Compound & Case & Theory & Remark & ΔE vs. the undeformed cell [meV atom⁻¹] \\
\hline
PbGeCTe & sheet, +2% in-plane biaxial strain & DFT (LDA) & doubtful & 14.11 \\